Simulation summary

According to r²SCAN, rhombohedral Ti2W3 [#166] (+2% biaxial strain in the (0001) plane) has a volume of 16.2 Å³/atom.

According to PBEsol, trigonal InGa5As6 [#157] (+3% uniaxial strain along [11-20]) has a volume of 23.9 Å³/atom.